{"formula": "YGaN2", "sg": "P-4m2", "case": "-0.5% uniaxial strain along [100]", "xc": "HSE06", "theoretical direct gap E_g,dir [eV]": 2.910}